Calculated properties

- GaN(10$\bar{1}$0):OH,H (one OH per top Ga, one H per top N) + 2.0 HCl nm⁻², 0.99 nm² cell: r2SCAN+rVV10 (remark: from a provisional projection) mean ICOHP of the intact back bonds to N before the modification (surface Ga bonded to 1 Cl of the added atoms) -5.52 eV, mean ICOHP of the intact back bonds to N after the modification (surface Ga bonded to 1 Cl of the added atoms) -5.57 eV